First-principles data

With r²SCAN, we obtain for Pb2GaTaO6(01-12) (space group R3) a specific surface energy of 0.94 J m⁻².
Calculations on the (112) surface of Y2WO6 (space group P212121) with band alignment (HSE06, as a correction to r2SCAN) (remark: from the mean of two faces 0.5 eV apart; about 0.4 eV less on a face of like energy) yield a HSE06 valence band offset (hole barrier) from GaAs of 2.77 eV.
Calculations on CrB2O6 (space group P21) with r2SCAN+rVV10 yield a V/N of 10.8 A^3/atom.
Calculations on interstitial H in W3MoS8 (space group P-6m2) with the study of a defect (r2SCAN+rVV10, against HSE06's band edges) yield a defect formation energy at mid-gap under the most favorable growth conditions of 2.13 eV.
Calculations on the (103) surface of SrCu2Si2 (space group I4/mmm) with GGA-PBEsol yield a specific surface energy of 1.09 J m⁻².
Calculations on SrPbS2 (space group R-3m) with G₀W₀@r2SCAN (with r2SCAN's spin-orbit coupling added) yield a calculated smallest direct gap from G0W0 with spin-orbit coupling of 2.40 eV and a calculated minimum direct gap minus fundamental gap from G0W0 with spin-orbit coupling of 0.00 eV.
Calculations on NbGaSi(010) (space group Fdd2) with r²SCAN (remark: on (010), next to Ga and Nb) yield an energy of dissociatively adsorbed H2 with adjacent fragments, using the r²SCAN functional of -0.47 eV.
Calculations on the (0001) surface of CoNi4Cu11 (space group R-3m) with RPBE yield a RPBE-calculated hydrogen adsorption energy ΔE_H* of -0.08 eV, a RPBE-calculated sulfur adsorption energy ΔE_S* of -0.87 eV and a difference in energy of adsorption (H minus S) at the GGA-RPBE level of 0.78 eV.
Calculations on ordered MgSe0.75S0.25 (space group Pm-3m) with r²SCAN yield a calculated minimum direct band gap of 2.57 eV.
With DD-r2SCANH, we obtain for VBO4 (space group I-4) a calculated energy band gap of 5.93 eV.
Calculations on ZnAu2SnS4 (space group I-4) with HSE yield a calculated energy band gap of 0.48 eV.
With r²SCAN, we obtain for Ag2BiBr2F3(012) (space group P-1) a specific surface energy of 0.19 J m⁻².
Calculations on TiTaFeCoAs2(20-1) (space group P21/m) with r²SCAN yield a specific surface energy of 2.02 J m⁻².
Calculations on Mg15SnAs8N24 (space group P1) with r2SCANh yield a calculated energy band gap of 2.29 eV.
Calculations on Sn4Ir3O14 (space group Cmmm) with r²SCAN yield a shear modulus μ of 100 GPa and a Young's modulus E of 263 GPa.
With r2SCAN+rVV10, we obtain for LiPtZn2 (space group Fm-3m) a D_calc of 10.18 g cm⁻³, an energy relative to the most stable decomposition products of -49 meV per atom, a cohesive energy of 3.35 eV atom⁻¹ and a N(EF) of 0.28 per eV per atom.
With HSE, we obtain for BeGeAsP (space group Cc) a calculated minimum direct band gap of 1.73 eV and a calculated band gap with SOC of 1.33 eV.
With r²SCAN, we obtain for the (001) surface of Yb4ZrN4 (space group C2/m) a specific surface energy of 0.94 J m⁻².
Calculations on CoRhGe2(110) (space group Pmc21) with RPBE yield a RPBE-calculated hydrogen adsorption energy ΔE_H* of -0.22 eV, a RPBE-calculated sulfur adsorption energy ΔE_S* of -0.74 eV and a difference in energy of adsorption (H minus S) at the GGA-RPBE level of 0.52 eV.
Calculations on Ba5Sr2O5(O2)2 (space group I4/mmm) with TASK yield a calculated smallest vertical gap minus fundamental gap at the TASK level of 0.19 eV.
With r²SCAN, we obtain for RbLiO (space group Pnma) an energy gain upon hole self-trapping of 0.66 eV and an ε_STH − ε_VBM of 1.60 eV.
Calculations on BaPbTe2 (space group Fd-3m) with HSE yield a calculated energy band gap of 2.53 eV.
Experimentally, SiC (F-43m) has a band gap of 2.2 eV (β (cubic, diamond-type)). With DD-r2SCANH, we obtain for 3C-SiC a calculated energy band gap of 2.60 eV.
Calculations on Ag2Cd3Br8 (space group R-3m) with r2SCAN+rVV10 yield a calculated energy band gap of 2.28 eV.